DFT results

Compound & Symmetry & Theory & Result \\
\hline
Os$_3$Be & P6$_3$/mmc, #194 & DFT (r2SCAN) & formation energy from the elements 0.26 eV/atom \\
BaAg$_2$SnAs & I4mm, #107 & DFT (r2SCAN) & bulk resistivity at room temperature 36.4 uOhm cm \\